Simulation summary

1. monoclinic HfO2 (P21/c), S on O's site next to interstitial H, on the O site with 3 Hf neighbours at a mean 2.08 Å, net spin 0 μB at charge +1 and 1 μB at charge 0: DD-r²SCAN (remark: one charge is never the lowest (negative U); from an extrapolated curve; such barriers missed their lab check, and real ones can be far lower) classical thermal barrier for electron capture from the 1D configuration-coordinate model, starting charge state +1 0.01 eV, electron capture barrier from Marcus theory (initial charge state +1) 0.02 eV
2. a rearranged form of amorphous Al2O3 with OH, after replacing 0.9 OH per nm² by Cl, 1.11 nm² cell: HSE06//r²SCAN+rVV10 (remark: a rebuilt layer, which a real surface needn't reach; one patch of a glass that a learned potential made) conduction band edge of the slab's upper half on the absolute (vacuum) scale -2.03 eV
3. a-GaZnO (Ga:Zn = 5:1), O atom (bonded to 3 Ga; 3.25 Å from the defect) at an O vacancy (charge 0; the missing O was bonded to 3 Ga; nearest metals Ga at 1.5 Å, Ga at 1.6 Å, Ga at 2.3 Å, Ga at 3.4 Å and Ga at 3.4 Å): DFT-r2SCAN (remark: not checked against measurements; a learned potential made the glass; with the core hole its sign may differ) O 1s binding energy shift in the initial-state approximation, relative to the O mean in the pristine film -0.68 eV, initial-state oxygen 1s core-electron binding energy minus that of the same atom without the defect -0.10 eV
4. TaB2 (P6/mmm), Pt on Ta's site: PBEsol on r²SCAN geometries (remark: not checked against measurements) solution energy of Pt relative to bulk Pt and bulk Ta 3.42 eV
5. Si-rich a-SiN:H with 13 at.% H (Si52N56H16 model), reaction Si-Si + NH3 → Si-NH2 + H-Si of one molecule with one Si-Si bond, at one 2.37 Å bond picked for a low product, with the attacked Si bonded to 3 N and 1 Si, and the leaving Si to 3 N and 1 Si at angles of 98°, 98° and 117° to the bond, before the molecule comes: r²SCAN+rVV10 (remark: the glass is a bond-switching model) atoms-in-molecules (AIM) charge on the Si undergoing attack 2.43 e, Bader charge on the leaving Si atom 2.12 e
6. amorphous In-Zn oxide (In:Zn = 5:1), Zn atom (bonded to 5 O; 3.25 Å from the defect) at an O vacancy (charge +2; the missing O was bonded to 4 In; nearest metals In at 1.8 Å, In at 2.4 Å, In at 2.9 Å, In at 3.0 Å and Zn at 3.2 Å): DFT-r2SCAN (remark: not checked against measurements; a learned potential made the glass; without the cell's charged background, about 0.2 eV higher per unit of positive charge; with the core hole its sign may differ) Zn 1s binding energy shift in the initial-state approximation, relative to the Zn mean in the pristine film -0.39 eV, initial-state zinc 1s core-electron binding energy minus that of the same atom without the defect 0.19 eV
7. pristine tungsten (110) substrate, surface W atom (bonded to 10 W, and to Al of the adsorbate; level with the adsorbate-free surface's top heavy atom; one of 4 alike) beside the adsorbed product of the step AlMe2* → AlMe* + Me* (earlier: AlMe3 monomer dissociates at its bond to Me), surface coverage 0.88 nm⁻²: RPBE ΔSCF on r²SCAN+rVV10 geometries (remark: its lab check passed, but had no case like this; the product may have lower forms) W 4f7/2 core-level binding energy relative to EF (calibrated against one experimental peak) 30.96 eV, EB(W 4f7/2) − EB(substrate W 4f7/2) -0.43 eV
8. amorphous InGaZnO4 cooled from the melt at 3 K/ps, O atom (of a hydroxyl; neighbours Zn at 2.05 Å (which has 5 O), Zn at 2.08 Å (5 O), In at 2.34 Å (5 O); H at 0.973 Å; 0.97 Å from the defect) at interstitial H (charge +1; as a hydroxyl; nearest metals Zn at 2.5 Å, Zn at 2.6 Å, In at 2.7 Å, Zn at 2.9 Å and Zn at 3.0 Å): LAK with a full core hole on r²SCAN geometries (remark: such values missed their lab check; a learned potential made the glass) O K-edge onset energy relative to that of the same atom in the defect-free cell 1.70 eV, O K-edge XAS spectral centroid relative to that of the same atom in the absence of the defect 0.63 eV
9. 2H-tungsten disulphide, carbon-carbon pair (CS–CS), 2H polytype, at the measured lattice, charge -2, D3h symmetry, local vibrational mode: the 2nd highest of 5, shared by the defect's C and C, 2-fold degenerate: DFT-HSE06 harmonic vibrational wavenumber 744 cm^-1
10. gaseous Mg(NH2)(NHtBu), name: amido(tert-butylamido)magnesium: ωB97X-D3(BJ) minimum center–ligand bond length r(Mg–N) 1.892 Å, maximum centre-to-ligand Mg–N distance 1.897 Å, ∠N–Mg–N 178 degrees
11. gaseous Al(OEt)3, name: triethoxoaluminium: G0W0@ωB97X-D3(BJ)//ωB97X-D3(BJ) (remark: not checked against measurements) ionization energy of occupied level 2, counted from the highest, degenerate levels grouped 11.0 eV, ionization energy of occupied level 3, counted from the highest, degenerate levels grouped 13.4 eV, ionization energy of occupied level 4, counted from the highest, degenerate levels grouped 13.6 eV, ionization energy of occupied level 5, counted from the highest, degenerate levels grouped 14.4 eV, ionization energy of occupied level 6, counted from the highest, degenerate levels grouped 14.8 eV, ionization energy of occupied level 7, counted from the highest, degenerate levels grouped 15.6 eV
12. gaseous GeH(CF3), name: hydrido(trifluoromethyl)germanium: binary-encounter-Bethe (BEB) theory on G0W0 levels//ωB97X-D3(BJ) (remark: not checked against measurements) total ionization cross section at an incident electron energy of 12 eV 0.291 Å², total ionization cross section at an incident electron energy of 15 eV 0.939 Å², total ionization cross section at an incident electron energy of 20 eV 2.39 Å², total ionization cross section at an incident electron energy of 30 eV 5.12 Å², total ionization cross section at an incident electron energy of 50 eV 7.68 Å², total ionization cross section at an incident electron energy of 70 eV 8.55 Å²
13. α-germanium monoselenide, palladium in an interstitial position (Pd(i)): DFT-HSE06 (remark: a lower state may be missing; a charge may not be stable; unreliable, as a larger cell changes the relaxation energy greatly; this method missed its lab check on levels) relaxation energy for electron capture in charge state +1 0.25 eV, mean phonon energy Eph for capture of an electron by the +1 charge state 18 meV
14. θ-TaN(0001) with 1 ML NH on the bulk-continuation N sites, reaction N-H* + InMe3 → N-InMe2* + CH4 (first ligand exchange), lateral cell area of 0.89 nm²: rev-vdW-DF2//r²SCAN+rVV10 (remark: r2SCAN+rVV10 missed its lab check on barriers; a structure isn't fully relaxed; its electronic state is in doubt) forward reaction barrier from the adsorbed state 0.95 eV, ΔE‡ measured from the infinitely separated reactants 0.46 eV, barrier for the back reaction of the adsorbed products 1.60 eV, maximum uphill energy along the full pathway through desorption, from any state to any later one 0.95 eV
15. SiI2OC(CH3)(CHC(CH3)(O))(a) → SiIOC(CH3)(CHC(CH3)(O))(a) + I(a) over NiSi(010) (Ni/Si-terminated, axes b < a < c): rev-vdW-DF2 (remark: this method missed its lab check; the barrier may be too low, as DFT didn't follow the whole path) ETS − EIS, with the adsorbed reactant as initial state 0.21 eV
16. oxygen in-diffusion at Pd(111), θ_O = 15.1 nm⁻² (9 atoms/cell), least-bound adatom, IS: lowest on-surface minimum, FS: lowest subsurface minimum at depth ≤ 2.15 Å, rest of the adlayer still adsorbed: rev-vdW-DF2 (remark: not checked against measurements; metastable, as a structure with a displaced host atom lies over 1 eV lower; the highest saddle may be that of a move along the surface; the saddle leads to a state with a displaced host atom; not the effective barrier, as the route passes a lower minimum that would trap the atom) transition-state energy relative to the initial state, excluding zero-point energy 0.61 eV